formula, space group, theory, states at the Fermi level [per eV per atom]
In2Zr4BN, "P-3m1, #164", r2SCAN, 0.38
Cu3Zr2, "P4/nmm, #129", r2SCAN, 0.34
Pd2VTe6, Pnnm, r²SCAN+rVV10, 0.41
AuAg4Y, "F-43m, #216", r2SCAN, 0.52